DFT results

entrance-channel complex of the gas-phase Al(CH3)3 + SiH(OSiH3)3 → AlH(CH3)2 + Si(CH3)(OSiH3)3 reaction, singlet; second reactant: a molecular model of a hydride; surface modeled: silica
functional: r²SCAN-D4//ωB97X-D3(BJ)
remark: not checked against measurements
H − H(separated reactants) at 298 K: -57.2 kJ mol⁻¹

a-SiO2 with a surface OH coverage of 4.1 per nm², HfI4 adsorbed on a full inhibitor layer of trimethoxy(propyl)silane (bound by Si(nPr)(OMe)3 + H* → SiC5H13O2* + CH4O; 2.8 per nm²), slab cell with a surface area of 1.45 nm²
functional: transition-state theory on ωB97M-V//r²SCAN+rVV10
remark: not checked against measurements; one patch of a glass that a learned potential made; the slab has a lower form; with estimated vibrations
log10(k_des/s⁻¹) for molecular desorption at 150 °C: 11.8
log10(k_des/s⁻¹) for molecular desorption at 250 °C: 13.0

gallium arsenide (GaAs), defect pair of the As vacancy and an interstitial H atom, charge -1, spin 1/2, about C1 symmetry, nucleus: Ga with 4 As at 2.45 to 2.46 Å, 4.14 Å from the atom with the most spin
functional: r²SCAN on HSE06 geometries
remark: this charge is never the stable one
spin density integrated over the atom's Voronoi cell: 0.028 electrons

indium nitride (InN), interstitial Co atom
functional: DD-RSH-CAM
remark: this charge state isn't settled
closest cobalt–nitrogen distance, charge state +2: 2.06 Å

M-phase (P21/c) ZrO2 (-111) film with 6 layers of metal ions and vacuum on both sides, 2 H2O(ads) per side per cell, cell area 44 Å²
functional: LDA on r²SCAN+rVV10 geometries
remark: not checked against measurements
relative energy (references: bulk monoclinic P21/c and free H2O, 0 K): 26.6 meV per cation

4H-SiC [P63mc], Be on C's site, 4H polytype, quasi-cubic (k) C site, charge -2, no free-carrier scattering, 1e20 defects/cm³
functional: PBEsol (partly with r²SCAN force constants) + T-matrix and Boltzmann transport
remark: the same calculation in r2SCAN missed its lab check on dopants that give free carriers; the defect's scattering is probably a little low; the change in the bonds probably reaches beyond the atoms calculated
300 K lattice thermal conductivity k⊥c: 261 W/m·K
κL ∥ c at room temperature: 228 W/m·K

low-k organosilicate glass (SiCOH) with a 1:1 CH3:Si ratio (Si22C22O33H66 supercell), reaction Si-CH3 + HF → Si-F + CH4 of one molecule with one Si-CH3 bond, scission of a representative 1.84 Å bond, with 3 O and 1 C around the attacked silicon and 3 H and 1 Si around the leaving carbon, whose other bonds lie 110°, 111° and 113° from it
functional: PBE0-D3(BJ) on r²SCAN+rVV10 geometries
remark: the same calculation in r2SCAN+rVV10 missed its lab check on reaction energies; the glass is a bond-switching model
reaction energy E_rxn (w.r.t. the isolated molecule and bare glass, by-product outgassed, negative if downhill): -1.43 eV

the gas-phase ion-pair formation e⁻ + AlMe2(NMe3) → AlMe(NMe3)⁺ + CH3⁻ + e⁻
functional: ωB97M-V//ωB97X-D3(BJ)
remark: not checked against measurements
0 K thermochemical threshold energy: 8.17 eV

alpha-Al2O3 [R-3c], interstitial Cu, charge 0, spin 1/2, about C1 symmetry, nucleus: O with 4 Al at 1.85 to 2.02 Å, 1.85 Å from the atom with the most spin
functional: r²SCAN on HSE06 geometries
remark: this charge is never the stable one
quadrupolar coupling constant χ of oxygen-17: 2.39 MHz
spin density integrated over the atom's Voronoi cell: 0.013 electrons

polar orthorhombic HfO2 [Pca21], interstitial Ar atom
functional: HSE
remark: the carriers may be the host's own; a lower state may be missing; a further charge may be stable; this method missed its lab check
lowest stable charge state q: -2 e

gas-phase reaction SiF3(NH2) → SiF3 + NH2
functional: a collision-limit estimate on ωB97M(2)//PBE0-D3(BJ)
remark: not checked against measurements
log10 of the upper limit to the high-pressure-limit rate constant (s⁻¹) at 200 °C: -37.1
log10 of the upper limit to the high-pressure-limit rate constant (s⁻¹) at 300 °C: -27.5
log10 of the upper limit to the high-pressure-limit rate constant (s⁻¹) at 400 °C: -20.8

clean Mo(110), MoCl5 adsorbed on a full inhibitor layer of tris(dimethylamino)(methyl)silane (bound by SiMe(NMe2)3 → SiC5H15N2* + C2H6N*; 1.3 per nm²), slab cell with a surface area of 1.54 nm²
functional: r²SCAN+rVV10
remark: the adsorbed precursor is ionized, so this holds only at about one per cell
minimum interatomic distance between Mo of the adsorbed molecule and H of the inhibitor layer: 2.94 Å
z-position of the precursor Mo relative to the top heavy atom of the undisturbed layer: 2.6 Å
q_Bader of the adsorbed molecule: -0.90 e

Ir(111) with a quarter monolayer of O adsorbed at fcc hollows in a (2×2) pattern, C atom (in C2H5; bonded to 3 H and C) of reacted ZnEt2 (split into C2H5Zn (on Ir) and C2H5 (on Ir)), surface coverage 0.98 nm⁻²
functional: PBEsol ΔSCF on r²SCAN+rVV10 geometries
remark: its lab check passed, but had no case like this; other products may be lower
EB(C 1s) (EF = 0, calibrated to one experimental line): 283.37 eV

gas-phase dissociative electron attachment e⁻ + Mo(MeCp)(CO)2(NO) → Mo(CO)2(NO)⁻ + MeCp
functional: PBE0-D3(BJ)//ωB97X-D3(BJ)
remark: not checked against measurements
0 K thermochemical threshold energy: 3.24 eV

adsorbed layer of Br atoms on N/Ti-terminated TiN(100), lateral cell area: 1.07 nm²
functional: rev-vdW-DF2
work function Φ at 3.7 nm⁻²: 5.65 eV
Bader net charge per adsorbed species (mean) at 3.7/nm²: -0.53 e
work function Φ at 5.6 nm⁻²: 5.90 eV
Bader net charge per adsorbed species (mean) at 5.6/nm²: -0.48 e
work function Φ at 6.5 nm⁻²: 5.96 eV
Bader net charge per adsorbed species (mean) at 6.5/nm²: -0.45 e

titanium silicide (TiSi2) [Fddd], substitutional Al on the Ti site, cell axes in order of increasing length a, b, c
functional: GGA-PBEsol
remark: not checked against measurements
defect formation energy relative to the lowest-energy Al site at the Ti-rich limit where a native defect becomes spontaneous: 3.47 eV
defect formation energy relative to the lowest-energy Al site at the Si-rich limit where a native defect becomes spontaneous: 0.00 eV
formation energy above that of the most favorable Al site, for chemical potentials at the middle of their allowed range: 0.83 eV

RuAl(110) (clean surface), N atom (in N2; bonded to N, and to Ru of the surface) of reacted N2O (split into N2 (on Ru) and O (on Al and Ru)), surface coverage 1.00 nm⁻²
functional: r²SCAN ΔSCF on r²SCAN+rVV10 geometries
remark: its lab check passed, but had no case like this; other products may be lower
EB(N 1s) (EF = 0, calibrated to one experimental line): 400.33 eV

zero-bias junction of FE ZrO2(001) (Pca2_1) with Ti-terminated TiN(111) on both sides, 4 cation planes thick, rock-salt TiN strained to fit the film, abrupt single-domain model, polarization counted from cubic fluorite, polarity named as it started, at the interface that the polarization points away from
functional: r²SCAN+rVV10
remark: not checked against measurements; the film distorted out of its phase; the film reconstructed here
density of atomic contacts across the interface between film-side O and electrode-side Ti: 22.5 per nm²
minimum d(O–Ti) across the interface (film O, electrode Ti): 2.06 Å
average O(film)–Ti(electrode) contact distance: 2.16 Å
density of atomic contacts across the interface between film-side Zr and electrode-side Ti: 26.3 per nm²
minimum d(Zr–Ti) across the interface (film Zr, electrode Ti): 2.87 Å
average Zr(film)–Ti(electrode) contact distance: 3.41 Å

2H-WSe2 [P63/mmc], N on Se's site next to interstitial H, 2H polytype, at the measured lattice, charge 0, C3v symmetry
functional: HSE
N–H bond length at the defect: 1.014 Å

surface step (CH3)3CNH2* + O* → CH3C(CH2)(CH3)NH2* + OH* on the (0001) face of ruthenium
functional: harmonic transition-state theory on r²SCAN+rVV10//rev-vdW-DF2
remark: the same calculation in rev-vdW-DF2 missed its lab check on barriers
log10(kf/s⁻¹) at 200 °C, per site at unit coverages: -2.6
log10(kf/s⁻¹) at 300 °C, per site at unit coverages: 0.0
log10(kf/s⁻¹) at 400 °C, per site at unit coverages: 1.9
log10 kb (s⁻¹ per site, unit coverages) at 300 °C: 3.6

one Mo atom on free-standing graphene with a divacancy whose 4 rim atoms are replaced by N and O in turn
functional: HSE06+rVV10 on r²SCAN+rVV10 geometries
remark: not checked against measurements; leaving the opening costs more; a lower state that displaces an atom of the sheet isn't counted
activation energy for penetration of the sheet from its lowest-energy site: 1.07 eV

Cl substituting for Si at the (110) twin boundary in MnP-type NiSi, 2.94 solute atoms per nm²
functional: r²SCAN
min. Cl-Ni interatomic distance, d_min: 2.30 Å
min. Cl-Si interatomic distance, d_min: 2.85 Å
Q_Bader of solute Cl: -0.58 e
Δδn (normal expansion, relative to clean GB): 0.19 Å

a shorted capacitor of polar (Pca21) HfO2 (001) between Nb(110) electrodes, 8 cation planes thick, bcc Nb strained to fit the film, abrupt single-domain model, polarization counted from cubic fluorite
functional: RPBE on r²SCAN+rVV10 geometries
remark: not checked against measurements
out-of-plane electric field E_film (negative if opposed to the polarization P): 1.3 MV/cm

gaseous Ir(MeCp)
functional: ωB97M-V//ωB97X-D3(BJ)
ground-state spin multiplicity (2S+1): 3